Within PBEsol on r²SCAN+rVV10 geometries, a free-standing (001) film of 4 cation layers cut from tetragonal (P42/nmc) ZrO2 (indexed on a 3.6 × 3.6 × 5.2 Å cell, with 2 × (O replaced by 2 F) on each face per 26 Å² cell) (remark: not checked against measurements; the film left that phase as it relaxed, and what it became depends on the search) is found to have an excess energy per surface area (mean of both faces, relative to the crystal and free HF and H2O at 0 K) of -1.227 J/m², an energy relative to the bulk monoclinic (P21/c) phase and free HF and H2O at 0 K of -416.2 meV per cation, an energy change from the bare film (per O replaced by 2 F, taking up HF and giving off H2O, negative if favorable) of -2.069 eV and a magnitude of the difference between its faces' vacuum levels of 0.00 eV. The reaction SiH4(g) + Cl* → H* + SiH3Cl(g) (exchange with a surface group; the two bonds swap partners) at a surface Si atom on Cl-terminated Si(001)-(2×1) under +1.5% in-plane strain (lateral cell area of 2.44 nm²) was studied in transition-state theory on rev-vdW-DF2//r²SCAN+rVV10 (remark: not checked against measurements), where its log10 of the rate of crossing the barrier in s⁻¹ (from the gas at 1 Torr, per free site, 400 °C) equals -7.4, its log10 of the rate of crossing the barrier in s⁻¹ (from the gas at 1 Torr, per free site, 600 °C) equals -4.9, its log10 of the rate of crossing the barrier in s⁻¹ (from the gas at 1 Torr, per free site, 800 °C) equals -3.4 and its log10 of the rate of crossing the barrier in s⁻¹ (from the gas at 1 Torr, per free site, 1000 °C) equals -2.3. Within r²SCAN, an In atom (bonded to 5 O; 3.88 Å from the defect) (the higher in coupling of 2 such) at an O vacancy holding one H (charge +1; as H on metal; the missing O was bonded to 1 In, 1 Ga and 2 Zn; nearest metals In at 1.9 Å, Zn at 2.0 Å, Zn at 2.1 Å, Ga at 2.2 Å and Ga at 3.6 Å) in amorphous In-Ga-Zn oxide (In:Ga:Zn = 2:1:1) (remark: such values missed their lab check, which had only other elements; a learned potential made the glass; the sign means little, as η is near 1) is found to have a quadrupole coupling C_Q of ¹¹⁵In of 253 MHz and a field-gradient asymmetry η of 0.91. Within scalar-relativistic LDA, an isolated pair of neutral Cs and La atoms (lowest electronic state found, relative to the separate atoms) (remark: not checked against measurements) is found to have an interaction energy (0.8 Å apart) of 792.2 eV, an interaction energy (0.9 Å apart) of 509.1 eV, an interaction energy (1 Å apart) of 338.7 eV, an interaction energy (1.1 Å apart) of 234.4 eV, an interaction energy (1.2 Å apart) of 166.1 eV and an interaction energy (1.3 Å apart) of 119.3 eV. Within r²SCAN+rVV10 + spin-orbit coupling, O adatom on a freestanding 1T-phase SnSe2 monolayer (remark: the same atoms are lower as another defect; one charge is never the lowest in HSE06 (negative U); such values missed their lab check) is found to have a transition level above valence band (+2/+1) of -0.37 eV, a transition level below conduction band (+2/+1) of 1.45 eV, a transition level relative to the vacuum level (+2/+1) of -6.66 eV, a transition level above valence band (+1/0) of -0.19 eV, a transition level below conduction band (+1/0) of 1.27 eV and a transition level relative to the vacuum level (+1/0) of -6.49 eV. Within B3LYP-D4/C-PCM with no outer waters, [BF2(OH)2]⁻ dissolved in water (tetrahedral geometry, singlet state) is found to have a O-H bond length of the most positive H of 0.967 Å, a zero-point energy of 96.1 kJ/mol and a coordination number of B of 4. the (010) facet of polar orthorhombic HfO2 (space group Pca21) (polar axis c, bare, lowest termination found) was studied in r²SCAN+rVV10 (remark: not checked against measurements), where its surface energy equals 2.19 J/m². Within RPBE on r²SCAN geometries, Pt diffusion by exchange with a vacancy in NZr (Fm-3m, cubic) (N-site substitutional–vacancy pair, vacancy also on the N site) (remark: the same calculation in r2SCAN missed its lab check) is found to have an activation energy of diffusion at a fixed vacancy concentration of 3.12 eV. Within rev-vdW-DF2//r²SCAN+rVV10, RuO4 adsorbed on a full inhibitor layer of trimethylamine (bound by NMe3 → C3H8N* + ½ H2; 3.2 per nm²) on bare (0001) face of ruthenium (slab cell with a surface area of 1.57 nm²) (remark: not checked against measurements) is found to have a molecular adsorption energy (negative if bound) of -3.69 eV. Within LAK on r²SCAN geometries, a Ga atom (bonded to 4 O; 3.99 Å from the defect) at interstitial H (charge +1; as a hydroxyl; nearest metals Ga at 2.2 Å, Zn at 2.3 Å, Zn at 2.4 Å, In at 3.1 Å and Ga at 3.1 Å) in amorphous InGaZnO4 of low density (4.75 g/cm³) (remark: such values missed their lab check; a learned potential made the glass; includes a lasting rearrangement of the glass) is found to have a quadrupole coupling C_Q of ⁷¹Ga of -14.8 MHz. Co in an interstitial position in Si2W (I4/mmm, tetragonal) was studied in r²SCAN, where its Bader charge of Co equals -2.51 e, its magnetic moment of Co equals 0.0 μB, its relaxation volume equals 15.9 Å³, its shortest Co-Si distance equals 2.03 Å and its shortest Co-W distance equals 2.60 Å. Within DD-RSH-CAM, La on Si's site in Si2ON2 (Cmc21) (remark: the carriers may be the host's own; less sure for a partly filled d or f shell; the host's gap may be too wide; this method missed its lab check) is found to have a transition level above valence band (0/-1) of 3.04 eV and a transition level below conduction band (0/-1) of 5.07 eV. An Al-on-Cu antisite in Al3Cu2 (P-3m1, trigonal) was studied in r²SCAN + dilute-defect thermodynamics (remark: not checked against measurements), where its effective (Arrhenius) formation energy at 300 °C (stoichiometric crystal) equals 1.49 eV, its effective (Arrhenius) formation energy at 300 °C (0.2 at.% excess Al) equals 1.25 eV and its effective (Arrhenius) formation energy at 300 °C (0.2 at.% excess Cu) equals 1.65 eV. Within harmonic transition-state theory on rev-vdW-DF2, the reaction CH3N(C)CH2* + O* → CH3N(C)CH* + OH* on W(110) (remark: this method missed its lab check on barriers) is found to have a log10 of the forward rate constant in s⁻¹ (200 °C, per site at unit coverages) of -1.5, a log10 of the forward rate constant in s⁻¹ (300 °C, per site at unit coverages) of 1.0, a log10 of the forward rate constant in s⁻¹ (400 °C, per site at unit coverages) of 2.8 and a log10 of the backward rate constant in s⁻¹ (300 °C, per site at unit coverages) of 7.9. the fragmentation of gaseous InCl2(OSiH3) into InCl2 and SiH3O⁻ upon electron capture was studied in ωB97M-V//ωB97X-D3(BJ) (remark: not checked against measurements), where its thermochemical threshold energy at 0 K equals 0.48 eV. SiGe:N (F-43m, N_N = 7.3×10²⁰ cm⁻³, 3.12% of Si sites) (neutral dopants arranged periodically in an ordered alloy, fixed undoped r2SCAN cell, without spin-orbit interaction) was studied in r²SCAN (remark: not checked against measurements), where its calculated change in the band gap on doping (between the host-like band edges) equals 0.090 eV.